First-principles data

compound & case & method & remark & quadrupole coupling C_Q of ⁷¹Ga [MHz] & field-gradient asymmetry η \\
\hline
InGaZnO$_4$ (amorphous, low density, 5.24 g/cm³) & Ga atom (neighbours O at 1.83, 1.84 and 1.86 Å; H at 1.63 Å; nearest metal Zn at 3.10 Å; 1.63 Å from the defect) at an O vacancy holding one H (charge -1; as H on metal; the missing O was bonded to 1 In, 1 Ga and 1 Zn; nearest metals Zn at 1.6 Å, Ga at 2.1 Å, In at 2.7 Å, In at 3.6 Å and In at 3.7 Å) & HSE06 on r2SCAN geometries & such values missed their lab check; a learned potential made the glass; metals trap two of the electrons, and in HSE06 such forms are almost never as stable as charge +1; includes a lasting rearrangement of the glass & 9.3 & 0.73 \\